{"compound": "initially clean InP(110) after adsorption of 12.2 H atoms per nm²", "system": "reaction 1/2 H2(g) → H(surface), 1.47 nm² cell", "method": "RPBE//r²SCAN+rVV10", "remark": "r2SCAN+rVV10 missed its lab check on metals; a rebuilt layer, which a real surface needn't reach", "cumulative average reaction energy up to this coverage, starting from zero [eV]": 0.06, "avg. reaction energy, initial coverage 10.9 nm⁻², final coverage as stated [eV]": 0.36}
{"compound": "initially bare amorphous InGaZnO4, after replacing 6.0 O per nm² by S", "system": "reaction O(surface) + H2S(g) → S(surface) + H2O(g), 1.16 nm² cell", "method": "RPBE//r²SCAN+rVV10", "remark": "not checked against measurements; a rebuilt layer, which a real surface needn't reach; one patch of a glass that a learned potential made", "cumulative average reaction energy up to this coverage, starting from zero [eV]": -0.98, "avg. reaction energy, initial coverage 3.4 nm⁻², final coverage as stated [eV]": -0.80}
{"compound": "initially bare AlN(10-10), after adsorbing 8.6 H per nm²", "system": "reaction 1/2 H2(g) → H(surface), 0.93 nm² cell", "method": "RPBE//r²SCAN+rVV10", "remark": "not checked against measurements", "cumulative average reaction energy up to this coverage, starting from zero [eV]": -0.74, "avg. reaction energy, initial coverage 6.5 nm⁻², final coverage as stated [eV]": -0.78}
{"compound": "I-adsorbed Al(110) (θ = 13.3 I/nm², initially adsorbate-free surface)", "system": "reaction 1/2 I2(g) → I(surface), 0.90 nm² cell", "method": "RPBE//r²SCAN+rVV10", "remark": "r2SCAN+rVV10 missed its lab check; a rebuilt layer, which a real surface needn't reach", "cumulative average reaction energy up to this coverage, starting from zero [eV]": -0.68, "avg. reaction energy, initial coverage 8.9 nm⁻², final coverage as stated [eV]": -0.01}
{"compound": "initially bare monoclinic HfO2(-111), after adsorbing 5.3 HF per nm²", "system": "reaction HF(g) → HF(surface, split or whole), 1.31 nm² cell", "method": "r²SCAN+rVV10", "remark": "not checked against measurements; a rebuilt layer, which a real surface needn't reach", "cumulative average reaction energy up to this coverage, starting from zero [eV]": -1.96, "avg. reaction energy, initial coverage 3.1 nm⁻², final coverage as stated [eV]": -1.77}
{"compound": "Br-adsorbed Pt(111) (θ = 1.2 Br/nm², initially adsorbate-free surface)", "system": "reaction 1/2 Br2(g) → Br(surface), 0.80 nm² cell", "method": "RPBE//r²SCAN+rVV10", "remark": "r2SCAN+rVV10 missed its lab check; r2SCAN+rVV10's magnetism here may be an artefact", "cumulative average reaction energy up to this coverage, starting from zero [eV]": -0.96}
{"compound": "HF/β-Si3N4(10-10) (0.8 molecules nm⁻² adsorbed on the clean surface)", "system": "reaction HF(g) → HF(surface, split or whole), 1.32 nm² cell", "method": "r²SCAN+rVV10", "remark": "not checked against measurements; a rebuilt layer, which a real surface needn't reach", "cumulative average reaction energy up to this coverage, starting from zero [eV]": -4.78}
{"compound": "initially bare RuAl(110), after adsorbing 12.0 S per nm²", "system": "reaction S(g) → S(surface), 1.00 nm² cell", "method": "r²SCAN+rVV10", "remark": "this method missed its lab check; a rebuilt layer, which a real surface needn't reach; r2SCAN+rVV10's magnetism here may be an artefact", "cumulative average reaction energy up to this coverage, starting from zero [eV]": -4.75}
{"compound": "wurtzite ZnO(0001) surface, pre-fluorinated with 5.6 bridging F per nm², onto which 1.8 HF per nm² have been adsorbed", "system": "reaction HF(g) → HF(surface, split or whole), 1.08 nm² cell", "method": "HSE06//r²SCAN+rVV10", "remark": "not checked against measurements; a rebuilt layer, which a real surface needn't reach; the polar slab has an unscreened field", "cumulative average reaction energy up to this coverage, starting from zero [eV]": -1.41, "avg. reaction energy, initial coverage 0.9 nm⁻², final coverage as stated [eV]": -1.29}
{"compound": "(-111) surface of monoclinic ZrO2, bare at first, after ligand exchange of 5.3 O per nm² at a ratio of 2 Br per O", "system": "reaction O(surface) + Br2(g) → 2 Br(surface) + 1/2 O2(g), 1.33 nm² cell", "method": "RPBE//r²SCAN+rVV10", "remark": "not checked against measurements; a rebuilt layer, which a real surface needn't reach", "cumulative average reaction energy up to this coverage, starting from zero [eV]": 1.22}
{"compound": "Br-adsorbed Ir(111) (θ = 3.9 Br/nm², initially adsorbate-free surface)", "system": "reaction Br(g) → Br(surface), 0.76 nm² cell", "method": "rev-vdW-DF2//r²SCAN+rVV10", "remark": "r2SCAN+rVV10 missed its lab check", "cumulative average reaction energy up to this coverage, starting from zero [eV]": -2.97}
{"compound": "Si0.5Ge0.5(100)-(2×1), with one H on each dimer atom, after replacing 3.3 H per nm² by F", "system": "reaction H(surface) + HF(g) → F(surface) + H2(g), 1.23 nm² cell", "method": "rev-vdW-DF2//r²SCAN+rVV10", "remark": "r2SCAN+rVV10 missed its lab check on metals; one random arrangement of the alloy", "cumulative average reaction energy up to this coverage, starting from zero [eV]": -0.99, "avg. reaction energy, initial coverage 1.6 nm⁻², final coverage as stated [eV]": -0.98}
{"compound": "OH-covered anatase TiO2(001) with 4.7 nm⁻² on-top OH, after one-for-one Br-for-OH exchange of 0.8 OH nm⁻²", "system": "reaction OH(surface) + 1/2 Br2(g) → Br(surface) + 1/2 O2(g) + 1/2 H2(g), 1.28 nm² cell", "method": "rev-vdW-DF2//r²SCAN+rVV10", "remark": "not checked against measurements; a rebuilt layer, which a real surface needn't reach", "cumulative average reaction energy up to this coverage, starting from zero [eV]": 1.90}
{"compound": "Si(111) with a full top-site H termination (one H per top Si atom) after adsorbing 0.9 HF per nm²", "system": "reaction HF(g) → HF(surface, split or whole), 1.15 nm² cell", "method": "RPBE//r²SCAN+rVV10", "remark": "r2SCAN+rVV10 missed its lab check on metals; a rebuilt layer, which a real surface needn't reach", "cumulative average reaction energy up to this coverage, starting from zero [eV]": -0.18}
{"compound": "F-adsorbed W(110) (θ = 10.6 F/nm², initially adsorbate-free surface)", "system": "reaction 1/2 F2(g) → F(surface), 0.85 nm² cell", "method": "RPBE//r²SCAN+rVV10", "remark": "r2SCAN+rVV10 missed its lab check", "cumulative average reaction energy up to this coverage, starting from zero [eV]": -3.53, "avg. reaction energy, initial coverage 7.1 nm⁻², final coverage as stated [eV]": -3.49}
{"compound": "N-adsorbed Cu(100) (θ = 11.8 N/nm², initially adsorbate-free surface)", "system": "reaction 1/2 N2(g) → N(surface), 1.01 nm² cell", "method": "r²SCAN+rVV10", "remark": "this method missed its lab check; the slab may be too thin", "cumulative average reaction energy up to this coverage, starting from zero [eV]": 0.57, "avg. reaction energy, initial coverage 7.9 nm⁻², final coverage as stated [eV]": 1.60}
{"compound": "α-cristobalite SiO2(101) with 4.9 single silanols per nm², after adsorbing 2.5 HF per nm²", "system": "reaction HF(g) → HF(surface, split or whole), 1.63 nm² cell", "method": "r²SCAN+rVV10", "remark": "not checked against measurements", "cumulative average reaction energy up to this coverage, starting from zero [eV]": -1.08, "avg. reaction energy, initial coverage 1.2 nm⁻², final coverage as stated [eV]": -1.11}
{"compound": "initially bare TiN(100), after adsorbing 5.6 Cl per nm²", "system": "reaction 1/2 Cl2(g) → Cl(surface), 0.71 nm² cell", "method": "rev-vdW-DF2//r²SCAN+rVV10", "remark": "not checked against measurements", "cumulative average reaction energy up to this coverage, starting from zero [eV]": -2.30, "avg. reaction energy, initial coverage 2.8 nm⁻², final coverage as stated [eV]": -2.19}
{"compound": "fluorinated rutile SnO2(110) (4.7 terminal F/nm², 4.7 bridging F/nm²) after replacement of 3.1 O/nm² with 2 F each", "system": "reaction O(surface) + 2 HF(g) → 2 F(surface) + H2O(g), 1.29 nm² cell", "method": "RPBE//r²SCAN+rVV10", "remark": "not checked against measurements; a rebuilt layer, which a real surface needn't reach; sensitive to the slab's thickness", "cumulative average reaction energy up to this coverage, starting from zero [eV]": -0.29, "avg. reaction energy, initial coverage 2.3 nm⁻², final coverage as stated [eV]": -0.41}
{"compound": "hydroxylated bixbyite In2O3 (111) slab, 3.4 bridging OH per nm², 1.1 OH per nm² replaced by Cl", "system": "reaction OH(surface) + 1/2 Cl2(g) → Cl(surface) + 1/2 O2(g) + 1/2 H2(g), 1.78 nm² cell", "method": "rev-vdW-DF2//r²SCAN+rVV10", "remark": "not checked against measurements", "cumulative average reaction energy up to this coverage, starting from zero [eV]": 0.62}
{"compound": "Cl-adsorbed Ag(111) (θ = 1.2 Cl/nm², initially adsorbate-free surface)", "system": "reaction 1/2 Cl2(g) → Cl(surface), 0.86 nm² cell", "method": "r²SCAN+rVV10", "remark": "this method missed its lab check", "cumulative average reaction energy up to this coverage, starting from zero [eV]": -2.04}
{"compound": "Cl-covered cubic TaN(100) at a coverage of 20.8 Cl atoms/nm², starting from the clean surface", "system": "reaction Cl(g) → Cl(surface), 0.77 nm² cell", "method": "r²SCAN+rVV10", "remark": "not checked against measurements; a rebuilt layer, which a real surface needn't reach; r2SCAN+rVV10's magnetism here may be an artefact; the slab may be too thin; the starting surface has a lower form", "cumulative average reaction energy up to this coverage, starting from zero [eV]": -3.63}
{"compound": "initially bare NiSi(010), in the setting Pnma, whose b is the shortest axis, after adsorbing 3.5 I per nm²", "system": "reaction HI(g) → I(surface) + 1/2 H2(g), 1.13 nm² cell", "method": "RPBE//r²SCAN+rVV10", "remark": "not checked against measurements; a rebuilt layer, which a real surface needn't reach; the starting surface has a lower form", "cumulative average reaction energy up to this coverage, starting from zero [eV]": -0.95}
{"compound": "initially bare amorphous Al2O3, after replacing 0.9 O per nm² by 2 Cl each", "system": "reaction O(surface) + 2 HCl(g) → 2 Cl(surface) + H2O(g), 1.11 nm² cell", "method": "(RPA+rSE)@PBEsol//r²SCAN+rVV10", "remark": "not checked against measurements; a rebuilt layer, which a real surface needn't reach; one patch of a glass that a learned potential made", "cumulative average reaction energy up to this coverage, starting from zero [eV]": -2.04}
{"compound": "4H-SiC(0001), with one H on each top Si atom, after adsorbing 6.1 O per nm²", "system": "reaction O(g) → O(surface), 0.98 nm² cell", "method": "rev-vdW-DF2//r²SCAN+rVV10", "remark": "r2SCAN+rVV10 missed its lab check on metals; a rebuilt layer, which a real surface needn't reach; on the hexagonally stacked one of this polytype's two terraces; this coverage is unstable against its neighbours, or a lower structure was missed", "cumulative average reaction energy up to this coverage, starting from zero [eV]": -6.73}
{"compound": "O-adsorbed Ru(0001) (θ = 5.3 O/nm², initially adsorbate-free surface)", "system": "reaction H2O(g) → O(surface) + H2(g), 0.76 nm² cell", "method": "RPBE//r²SCAN+rVV10", "remark": "r2SCAN+rVV10 missed its lab check", "cumulative average reaction energy up to this coverage, starting from zero [eV]": -0.09}
{"compound": "initially unpassivated, dimerized germanium (100) in the buckled p(2×2) structure, after adsorbing 0.8 oxygen atoms per nm²", "system": "reaction O(g) → O(surface), 1.28 nm² cell", "method": "HSE06//r²SCAN+rVV10", "remark": "r2SCAN+rVV10 missed its lab check on metals; a rebuilt layer, which a real surface needn't reach", "cumulative average reaction energy up to this coverage, starting from zero [eV]": -4.98}
{"compound": "hydroxylated bixbyite Y2O3 (111) slab, 3.1 bridging OH per nm², 0.5 OH per nm² replaced by Cl", "system": "reaction OH(surface) + 1/2 Cl2(g) → Cl(surface) + 1/2 O2(g) + 1/2 H2(g), 1.94 nm² cell", "method": "HSE06//r²SCAN+rVV10", "remark": "not checked against measurements", "cumulative average reaction energy up to this coverage, starting from zero [eV]": 0.53}